Calculations on CdSb2 [P4_32_12] with PET-OMAD-S+D3(BJ) (machine-learned potential) yield a c44 of 11.73 GPa, a Voigt-Reuss-Hill Poisson ratio ν_VRH of 0.363, a vL (polycrystal) of 3.124 km s⁻¹, a transverse elastic wave velocity in the polycrystal of 1.450 km s⁻¹ and an elastic Debye temperature θD of 150.7 K.